1. freestanding ZrO$_{2}$ membrane with (010) faces and 6 cation layers, derived from the polar oIII polymorph (Pca2_1), polar c axis, coverage of 1 H$_{2}$O per 27 Å² on each face: one-shot HSE06 on r²SCAN+rVV10 orbitals and geometries (remark: the same calculation in r2SCAN+rVV10 missed its lab check; the bare film is only metastable) adsorption energy per H$_{2}$O relative to the bare film (negative if favorable) -1.663 eV